crystal  symmetry  functional  remark  result
sternbergite (AgFe2S3)  -  r²SCAN  -  √⟨u²⟩ per Cartesian component for Ag at 0 K 0.054 Å; √⟨u²⟩ per Cartesian component for Fe at 0 K 0.048 Å; √⟨u²⟩ per Cartesian component for S at 0 K 0.055 Å
SrAl4Sb2O12  I4/m  r²SCAN  -  largest phonon frequency in the Brillouin zone 866 cm⁻¹; highest zone-center longitudinal optical phonon frequency 860 cm⁻¹; mean phonon frequency 443 cm⁻¹; equivalent Debye temperature for the first phonon frequency moment 850 K; widest phononic band gap 0 cm⁻¹; ZPVE 82.4 meV per atom
BaSnGe3O9  P-6c2  r²SCAN  signs depend on the cell's orientation  frequency-doubling coefficient d22 0.28 pm/V
BaSr2AlO4F  I4/mcm  r²SCAN  -  constant-volume specific heat capacity at 298 K 0.437 J/g·K